DFT results

We ran PW6B95-D3(BJ)//ωB97X-D3(BJ) on the TaI4 + HI abstraction channel of the gas-phase H + TaI5 reaction (remark: the same calculation in ωB97M-V missed its lab check on transition metals' reaction enthalpies; strong spin-orbit coupling is left out) and found that its ΔH_rxn at 298 K is -108.0 kJ mol⁻¹.

When a surface Ge atom (bonded to H, Si and Ge, and to In of the adsorbate; 0.2 Å above the adsorbate-free surface's top heavy atom; one of 2 alike) beside reacted InMe3 (split into CH3In (on Ge) and 2 × CH3 (on Si)) on Si0.5Ge0.5(100)-(2×1) with the dangling bond of every dimer atom saturated by one H (adsorbed at an areal density of 0.82/nm²) is calculated with r2SCAN ΔSCF on r2SCAN+rVV10 geometries (remark: its lab check passed, but had no case like this; one random arrangement of the alloy; a 3p hole stands in for the 3d one; other products may be lower), the EB(Ge 3d5/2) (adsorbate-free surface E_vac = 0, calibrated to one experimental line) is 33.63 eV, the Ge 3d5/2 relative binding energy (substrate line set to zero) is 0.00 eV, the Ge 3d5/2 core-level shift excluding final-state screening, relative to the same line of the substrate is -0.10 eV and the Ge 3d5/2 core-level shift from the substrate line (final-state part only) is 0.10 eV.

When polar orthorhombic (Pca21) HfO2 with B on 6.25% of the cation sites and compensating vacancies on 1.56% of the O sites (stress-free, one quasi-random Hf30B2O63 cell) is calculated with r2SCAN meta-GGA, the εr^S (static, mean) is 21.6, the static dielectric tensor component ε11 at fixed strain, with 1 along the long axis a is 18.8, the strain-clamped static dielectric constant εbb is 22.6 and the εc at fixed strain (static, polar axis) is 23.3.

We ran ωB97X-D3(BJ) on vapor-phase H2 addition to MoOCl4 producing MoH(OH)Cl4 and found that its S(TS) − S(separated reactants) at 298 K and 1 bar on the singlet spin surface is -113.3 J/(mol K) and its ZPE correction to the singlet barrier height measured from the isolated reactants is 12.9 kJ mol⁻¹.

We ran ωB97M-V//ωB97X-D3(BJ) on the dissociation of gaseous MgFCl⁺ into MgCl and F⁺ (remark: not checked against measurements) and found that its E_diss at 0 K is 11.92 eV.

We ran PBEsol on r2SCAN geometries on Mo-site Al in orthorhombic dimolybdenum carbide [Pbcn] (Δμi ≤ 0 and vacancy E_f ≥ 0 as the only bounds on the rich limits, no limits from other compounds) (remark: not checked against measurements) and found that its defect formation energy of dissolved Al, Mo-rich chemical potentials, bulk Al reference is 0.51 eV and its defect formation energy of dissolved Al, C-rich chemical potentials, bulk Al reference is 0.21 eV.

We ran PBE0-D3(BJ)//ωB97X-D3(BJ) on the gas-phase dissociative electron attachment e⁻ + MoF5(SMe) → MoF4(SMe)⁻ + F (remark: not checked against measurements) and found that its thermochemical threshold at 0 K is 0.33 eV.

When F at an interstitial site in MnP-type nickel monosilicide [Pnma] (ground-state configuration along the migration path) is calculated with r2SCAN meta-GGA (remark: a rival form or path lies close; not checked against measurements), the lowest eigenvalue of the elastic dipole tensor (positive for lattice expansion) is 12.8 eV, the median of the three elastic dipole tensor eigenvalues (positive when the crystal tends to expand) is 17.8 eV and the maximum eigenvalue of the elastic dipole tensor Pij (positive = expansive) is 23.4 eV.